crystal  space group  system  method  result
Ac2MnNiO6  C2/m  Ge substituting for Mn, 1 in 4  vdW-DF2  total spin magnetic moment of the cell 17 μB; maximum local spin moment 2.823 μB
Au2 Ca1 In1  #225  neutral antisite Ca on the Au sublattice (Ca_Au), calculated in a cell of 32 atoms  r2SCAN+SOC  D(E) averaged from about 0.4 eV below to about 0.4 eV above EF 0.384 states/eV per atom